Calculated properties

Compound & Method & Specific resistance [fΩ m²] \\
\hline
(11-22) GB in Ru with C inserted in interstice 1 & LDA (CP2K, on a learned potential's structure, grid ry: 600, mesh ang: 28, transmission mesh ang: 130) & 0.426 \\
(10-14) boundary between two Ru grains & LDA (CP2K, on a learned potential's structure, grid ry: 600, mesh ang: 28, transmission mesh ang: 130) & 0.606 \\
S-doped Cu Σ3(112) grain boundary (interstitial site 1) & LDA (CP2K, on a learned potential's structure, grid ry: 600, mesh ang: 28, transmission mesh ang: 130) & 0.635 \\
Σ5(310) boundary of copper with its most spacious atomic site left vacant in a cell enlarged by a factor of 2 & LDA (SIESTA, on a learned potential's structure, basis: double-ζ polarised, mesh ang: 28, transmission mesh ang: 130) & 0.253 \\
second configuration of the Mo Σ19(116) GB with interstitial S at site 1 & r²SCAN (CP2K, on a learned potential's structure, mesh ang: 28, transmission mesh ang: 130) & 0.956 \\
Σ11 CSL boundary in Mo with a (332) boundary plane & LDA (CP2K, on a learned potential's structure, mesh ang: 28, transmission mesh ang: 130) & 0.865 \\
Ir Σ3(111) with substitutional Si at one expanded GB site in a cell of 2 times the boundary area & r²SCAN (our DFT code, on a learned potential's structure) & 0.812 \\
(110) twist grain boundary (Σ = 3) of Cu with a solute O atom in place of the tight-site Cu atom & LDA (CP2K, on a learned potential's structure, grid ry: 600, mesh ang: 28, transmission mesh ang: 130) & 0.586 \\
Ru (10-11) GB with O at both interstitial site 1 and the large-volume substitutional site & r²SCAN (our DFT code, on a learned potential's structure) & 0.969 \\
Σ17(410) grain boundary in Cu with substitutional C at the tight site & LDA (SIESTA, on a learned potential's structure, single-ζ) & 0.495 \\